Calculated properties

Within binary-encounter-Bethe (BEB) theory on Hartree-Fock orbitals with an ωB97M-V threshold, gaseous Ge(GeH3)Cl3 (name: trichloro(germyl)germane) (remark: not checked against measurements) is found to have an electron-impact ionization rate coefficient (Maxwellian electrons, kT = 2 eV) of 2.5e-16 m³/s, an electron-impact ionization rate coefficient (Maxwellian electrons, kT = 3 eV) of 2.6e-15 m³/s, an electron-impact ionization rate coefficient (Maxwellian electrons, kT = 5 eV) of 2e-14 m³/s and an electron-impact ionization rate coefficient (Maxwellian electrons, kT = 10 eV) of 1.1e-13 m³/s.

MgAg2Cd (Fm-3m) (r2SCAN structure) was studied in r²SCAN with spin–orbit coupling + Boltzmann transport with a constant mean free path (remark: not checked against measurements), where its transverse orbital magnetoresistance Δρ/ρ (averaged over three axes, with field times mean free path at 100 T nm) equals 0.72 %, its transverse orbital magnetoresistance Δρ/ρ (averaged over three axes, with field times mean free path at 1000 T nm) equals 22 %, its longitudinal orbital magnetoresistance Δρ/ρ (averaged over three axes, with field times mean free path at 100 T nm) equals 0.29 % and its longitudinal orbital magnetoresistance Δρ/ρ (averaged over three axes, with field times mean free path at 1000 T nm) equals 10 %.

the dissociation of adsorbed SiCl(CH₃)₂ into adsorbed Si(CH₃)₂ and Cl on Ru(0001) was studied in RPBE//rev-vdW-DF2, where its activation barrier from the adsorbed reactant equals 0.12 eV.

Within DD-PBE0 on r²SCAN geometries, one extra Ge atom in 7% F fluorosilicate glass (SiOF) (εF = Eg/2, referenced to the VBM) (remark: not checked against measurements; the glass is a bond-switching model; no lower charge was tried) is found to have a most stable charge state of 1 e.

the Cl-loss channel forming SiHBr⁻ in DEA to gaseous SiHClBr was studied in r²SCAN-D4//ωB97X-D3(BJ) (remark: not checked against measurements), where its thermochemical threshold energy at 0 K equals 2.15 eV.

Al(Me-amd)Cl* → Al(Me-amd)* + Cl* on the Al/Ir-terminated IrAl(110) surface (Me-amd: N,N'-dimethylacetamidinate) was studied in optB88-vdW//rev-vdW-DF2 (remark: this method puts whole depositions too far uphill), where its reaction energy (each species adsorbed separately) equals 0.30 eV.

Within r2SCAN, crystalline InGaZnO₄ (R3m) containing 7.7×10²⁰ cm⁻³ of substitutional Ta on 6.25% of the Ga positions (non-SOC calculation, crystal with distinct Ga and Zn layers, ordered array of charge-neutral dopants, undoped lattice constants from r2SCAN) (remark: not checked against measurements) is found to have a shift of the valence band edge on doping (aligned at the host's cores) of -0.040 eV, a spectral weight kept by the valence band edge of 91 %, a share of the valence band edge on Ta of 0.1 %, a shift of the conduction band edge on doping (aligned at the host's cores) of -0.022 eV, a spectral weight kept by the conduction band edge of 99 % and a share of the conduction band edge on Ta of 0.6 %.

Within r2SCAN, a Hᵢ center in titanium silicide (TiSi₂) (No. 63) (ground-state configuration, H adjacent to 2 Si and 2 Ti) is found to have a Bader charge of H of -0.68 e and a Bader volume of H of 4.7 Å³.

Within optB88-vdW//rev-vdW-DF2, the reaction Nb(N(CH3)2)* + H* → Nb* + HN(CH3)2* on Si-terminated NbSi2(10-12) (remark: the same calculation in rev-vdW-DF2 missed its lab check) is found to have an activation barrier from the separately adsorbed reactants of 1.80 eV.

Within scalar-relativistic r²SCAN, the isolated neutral In–Lu diatomic system (lowest state found, E(AB) − E(A) − E(B)) (remark: not checked against measurements) is found to have an interaction energy (0.4 Å apart) of 7786.7 eV, an interaction energy (0.45 Å apart) of 5367.5 eV, an interaction energy (0.5 Å apart) of 3781.8 eV, an interaction energy (0.6 Å apart) of 2031.6 eV, an interaction energy (0.7 Å apart) of 1159.5 eV and an interaction energy (0.8 Å apart) of 678.0 eV.

Within RPBE ΔSCF on r²SCAN+rVV10 geometries, a Zr atom (in C8H23N4Zr; bonded to H and 4 N, and to 2 W of the surface) of reacted Zr(NMe2)4 (split into C8H23N4Zr (on W) and H (on W)) on clean W(110) (surface coverage 0.88 nm⁻²) (remark: not checked against measurements; other products may be lower; less sure for a transition metal in a compound) is found to have a core-level Zr 3d5/2 binding-energy shift (relative to Zr bonded to 4 N in gaseous Zr(NMe2)4, after adding the adsorbate-free surface's work function) of -0.39 eV.

Within r²SCAN+rVV10, the reaction [C2H2N3]* + MoCl5 → Cl* + [C2H2N3]MoCl4 at a full inhibitor layer of 1,2,4-triazole (bound by triazole + OH* → C2H2N3* + H2O; 3.4 per nm²) on amorphous SiO₂ surface bearing 4.1 OH groups per nm² (in-plane cell area 1.45 nm²) (remark: one patch of a glass that a learned potential made; the slab has a lower form) is found to have a Bader charge of the reacting Si atom at the transition state of 3.29 e, a Bader charge of the reacting N atom at the transition state of -0.76 e, a Bader charge of the reacting Mo atom at the transition state of 2.12 e and a Bader charge of the reacting Cl atom at the transition state of -0.73 e.

An O atom (neighbours Zn at 2.02 Å (which has 4 O), Zn at 2.03 Å (4 O), In at 2.11 Å (3 O), In at 2.38 Å (6 O); 1.67 Å from the defect) at an O vacancy (charge +1; the missing O was bonded to 1 In and 3 Zn; nearest metals Zn at 1.9 Å, Zn at 2.4 Å, In at 2.4 Å, Zn at 2.5 Å and In at 3.3 Å) in amorphous In-Zn-O with In:Zn = 2:1 was studied in LAK on r²SCAN geometries (remark: a learned potential made the glass; this form is never the stable one in HSE06), where its net s spin on the atom (in its PAW sphere) equals 0.007 electrons and its net p spin on the atom (in its PAW sphere) equals 0.092 electrons.

Within r2SCAN, C on O's site next to interstitial H in α-Al2O3 (R-3c) (charge +3, C1 symmetry, atom: the defect's H, with 1 C and 1 Al as neighbours) is found to have a bond angle C-H-Al of 110 degrees.

Within r²SCAN-D4//ωB97X-D3(BJ), the gas-phase DEA channel Ru(CO)₃(py) + e⁻ → Ru(CO)₃⁻ + py (py: pyridine) (remark: not checked against measurements) is found to have a thermochemical threshold energy at 0 K of -0.29 eV.

Within detailed balance with unit sticking on r²SCAN+rVV10//rev-vdW-DF2, CO(ads) on RhAl(110) with Al/Rh termination (remark: the same calculation in rev-vdW-DF2 missed its lab check on binding energies) is found to have a log10 of the desorption rate constant in s⁻¹ (200 °C) of -5.5, a log10 of the desorption rate constant in s⁻¹ (300 °C) of -1.9 and a log10 of the desorption rate constant in s⁻¹ (400 °C) of 0.7.